formula & symmetry & case & theory & remark & result \\
\hline
trigonal Cd$_{4}$Zn$_{2}$S$_{5}$Te & P3m1, no. 156 & - & DFT-PBE & - & isotropic shear modulus μ (Hill approximation) 19.58 GPa; VRH Young's modulus 52.30 GPa; single-crystal elastic constant C11 83.45 GPa; single-crystal elastic constant C12 38.89 GPa; single-crystal elastic constant C13 34.45 GPa \\
cubic Cd$_{2}$AgAl & F-43m, no. 216 & - & AM05 & - & computed energy band gap 0.00 eV \\
ScZnInO4 & R3m & - & TPSS & - & computed energy band gap 1.93 eV \\
rhombohedral As$_{2}$Te$_{2}$Se & R3m, no. 160 & - & GW (G0W0 from PBE) & - & computed direct gap E$_{g}$,dir 0.274 eV \\
trigonal GaY$_{2}$N$_{3}$ & P3m1, no. 156 & - & DFT-PBEsol & - & m$_{e}$* 0.20 m0 \\
GaAl4P5 & Imm2 & at 0.5 GPa & revTPSS & - & m$_{h}$* (harmonic average over directions) 0.334 m0 \\
ReFeAs & P-62m & at 5 GPa & DFT-PBE & - & volumetric strain -1.906 % \\
rhombohedral ordered AlP$_{0.5}$As$_{0.5}$ & R3m, no. 160 & +2.4% shear, axes [0001] and [1-100] & DFT-PBEsol & without LO-TO splitting & highest phonon wavenumber at q = 0 (without LO–TO splitting) 416 cm⁻¹ \\
YAlGe & Cmcm & - & TPSS & doubtful: it includes the strain energy of another functional's geometry & formation energy per atom -0.73 eV atom⁻¹ \\
MnNiAs & Pmm2 & - & DFT-PBEsol & - & formation energy per atom -0.22 eV atom⁻¹ \\
orthorhombic NbW & Cmmm, no. 65 & - & DFT (LDA) & - & formation energy per atom -0.06 eV atom⁻¹ \\
tetragonal Pb$_{2}$ZnH$_{6}$ & I4/mmm, no. 139 & - & DFT-PBEsol & - & unit cell dimension a 3.535 Å; unit-cell edge length c 16.20 Å; D$_{calc}$ 7.968 g/cc; average nearest-neighbor distance 2.033 Å \\